{"formula": "orthorhombic Li₂MgBr₄", "sg": "Cmmm", "case": "Eu substitutional on Li, optimal growth conditions for forming the defect", "xc": "r2SCAN with HSE06 band edges", "formation energy with Fermi level at valence band top (charge +2) [eV]": -4.18, "formation energy with Fermi level at valence band top (charge +1) [eV]": -3.00, "formation energy with Fermi level at valence band top (charge 0) [eV]": 2.27, "formation energy with Fermi level at valence band top (charge -1) [eV]": 7.70, "formation energy with Fermi level at valence band top (charge -2) [eV]": 13.59, "formation energy with Fermi level at valence band top (charge -3) [eV]": 19.94}
{"formula": "tetragonal GeSiS₄", "sg": "I4̄", "case": "(110) facet, terminated by a half layer of Ge over S", "xc": "DFT-r2SCAN", "surface energy [J/m²]": 0.55}
{"formula": "cubic In₃S₄", "sg": "Fd3̄m", "case": "(100) facet, terminated by In over 2 S", "xc": "DFT-r2SCAN", "work function [eV]": 3.72}
{"formula": "cubic Sr₆GeO₈", "sg": "Fm3̄m", "case": "(100) facet, terminated by Sr₂GeO₄ over O, from the bulk band edges", "xc": "DFT-HSE06", "ionization potential [eV]": 4.82}
{"formula": "SrAu2O4", "sg": "I41/a", "case": "Au on Sr's site", "xc": "r2SCAN with HSE06 band edges", "transition level above valence band (0/-1) [eV]": 2.00, "transition level below conduction band (0/-1) [eV]": 1.25}
{"formula": "monoclinic CsC₂O₂", "sg": "C2/m", "case": "(001) facet, terminated by Cs over 2 O", "xc": "DFT-r2SCAN", "outer atoms move out from slab middle (Cs) [Å]": -0.09}
{"formula": "D022 TiAl₃", "case": "neutral Ti monovacancy, μ_Ti at the Ti-rich limit", "xc": "DFT-r2SCAN", "formation energy [eV]": 2.63}
{"formula": "Cu2SiS3", "sg": "Cmc21", "case": "Cu vacancy, in the growth that favours it most", "xc": "r2SCAN with HSE06 band edges", "formation energy with Fermi level at valence band top (charge 0) [eV]": 1.12, "formation energy with Fermi level at valence band top (charge -1) [eV]": 1.25}
{"formula": "monoclinic HfZrO₄", "sg": "P2₁/c", "case": "(111̄) facet, terminated by O over HfZrO₂, from the bulk band edges", "xc": "DFT-HSE06", "ionization potential [eV]": 8.43}
{"formula": "monoclinic C₁₂H₁₀N₂O₄SZn", "sg": "C2/c", "case": "(010) facet, terminated by 2 O over S, 2 O, a half layer of H, Zn, C₂H₂, C₂N₂ and C₄H₂", "xc": "r2SCAN+rVV10", "surface energy [J/m²]": 0.44}
{"formula": "4H-SiC", "sg": "P6₃mc", "case": "P substitutional on Si paired with a vanadium substitutional on Si", "xc": "DFT-HSE06", "remark": "shallow levels aren't counted", "highest stable charge [e]": 2, "lowest stable charge [e]": 0}
{"formula": "orthorhombic SrMgGe", "sg": "Pnma", "case": "neutral Ge monovacancy, μ_Ge at the Ge-rich limit", "xc": "DFT-r2SCAN", "unrelaxed formation energy [eV]": 3.21, "change of net moment [μB]": 1.9}